Calculated properties

| compound | system | functional | remark | result |
|---|---|---|---|---|
| reaction Hf(N(CH3)2)2(NH)* → Hf(HN(CH3)2)(N(CH3)2)N* on Hf/N-terminated HfN(100) | - | harmonic transition-state theory on rev-vdW-DF2 | this method missed its lab check on barriers; the program warned about an electronic state | log10 of the forward rate constant in s⁻¹ (200 °C) -5.2; log10 of the forward rate constant in s⁻¹ (300 °C) -1.8; log10 of the forward rate constant in s⁻¹ (400 °C) 0.5; log10 of the backward rate constant in s⁻¹ (300 °C) 8.4 |
| reaction Al(C2H5)2(EtCp)* → Al(C2H5)(EtCp)* + C2H5* on Al/Ir-terminated IrAl(110) | - | harmonic transition-state theory on r2SCAN+rVV10//rev-vdW-DF2 | the same calculation in rev-vdW-DF2 missed its lab check on barriers | log10 of the forward rate constant in s⁻¹ (200 °C) 8.8; log10 of the forward rate constant in s⁻¹ (300 °C) 9.6; log10 of the forward rate constant in s⁻¹ (400 °C) 10.2; log10 of the backward rate constant in s⁻¹ (300 °C, per site at unit coverages) 7.0; log10 of the reaction probability per collision from the gas (300 °C) 0.0 |
| the reaction TiCp2* + H* → Ti(Cp)* + CpH* on N/Ti-terminated TiN(100) | - | harmonic transition-state theory on r2SCAN+rVV10//rev-vdW-DF2 | the same calculation in rev-vdW-DF2 missed its lab check on barriers; the saddle is only one stage's, and another may be higher; DFT didn't follow the whole path | log10 of the forward rate constant in s⁻¹ (200 °C, per site at unit coverages) 0.8; log10 of the forward rate constant in s⁻¹ (300 °C, per site at unit coverages) 2.9; log10 of the forward rate constant in s⁻¹ (400 °C, per site at unit coverages) 4.4; log10 of the backward rate constant in s⁻¹ (300 °C, per site at unit coverages) 8.5 |
| the reaction cyclo[C(CH(CH3)2)CHCH2C(CH3)CHCH]* → cymene* + H* on Ru(10-15) | cymene: p-cymene | harmonic transition-state theory on optB88-vdW//rev-vdW-DF2 | the same calculation in rev-vdW-DF2 missed its lab check on barriers | log10 of the forward rate constant in s⁻¹ (200 °C) 8.2; log10 of the forward rate constant in s⁻¹ (300 °C) 9.0; log10 of the forward rate constant in s⁻¹ (400 °C) 9.6; log10 of the backward rate constant in s⁻¹ (300 °C, per site at unit coverages) 4.0 |
| reaction NbCp(CO)4* → NbCp(CO)3* + CO* on Si-terminated NbSi2(10-12) | - | harmonic transition-state theory on rev-vdW-DF2 | this method missed its lab check on barriers | log10 of the forward rate constant in s⁻¹ (200 °C) 9.6; log10 of the forward rate constant in s⁻¹ (300 °C) 10.2; log10 of the forward rate constant in s⁻¹ (400 °C) 10.7; log10 of the reaction probability per collision from the gas (300 °C) 0.0 |
| the reaction TiCl4* + Si* → TiCl3* + SiCl* on Si-terminated C54-TiSi2(111) | - | harmonic transition-state theory on rev-vdW-DF2 | this method missed its lab check on barriers; the surface itself rearranges | log10 of the forward rate constant in s⁻¹ (200 °C, per site at unit coverages) 6.7; log10 of the forward rate constant in s⁻¹ (300 °C, per site at unit coverages) 7.7; log10 of the forward rate constant in s⁻¹ (400 °C, per site at unit coverages) 8.4 |
| the reaction C6H6* → cyclo[CCHCHCHCHCH]* + H* on Si-terminated TiSi(210) (axes b < c < a) | - | harmonic transition-state theory on optB88-vdW//rev-vdW-DF2 | the same calculation in rev-vdW-DF2 missed its lab check on barriers | log10 of the forward rate constant in s⁻¹ (200 °C) 1.4; log10 of the forward rate constant in s⁻¹ (300 °C) 3.4; log10 of the forward rate constant in s⁻¹ (400 °C) 4.8; log10 of the backward rate constant in s⁻¹ (300 °C, per site at unit coverages) 5.4; log10 of the reaction probability per collision from the gas (300 °C) -5.9 |
| the reaction CFO* → CF* + O* on Ir(111) | - | harmonic transition-state theory on r2SCAN+rVV10//rev-vdW-DF2 | the same calculation in rev-vdW-DF2 missed its lab check on barriers | log10 of the forward rate constant in s⁻¹ (200 °C) -6.8; log10 of the forward rate constant in s⁻¹ (300 °C) -3.4; log10 of the forward rate constant in s⁻¹ (400 °C) -1.0; log10 of the backward rate constant in s⁻¹ (300 °C, per site at unit coverages) -3.2 |